Simulation summary

Q: What does GFN1-xTB (tight binding) give for hcp elemental tin (at 4.5 GPa)?
A: The min. optical phonon freq. at Γ (imag. as negative) is 92.78 1/cm.

Q: What does GGA-PBEsol give for vacancy-ordered double perovskite cesium hexachlorostannate(IV) (+2% biaxial strain in the (001) plane, other dimensions held)?
A: The min. optical phonon freq. at Γ (imag. as negative) is 44.04 1/cm.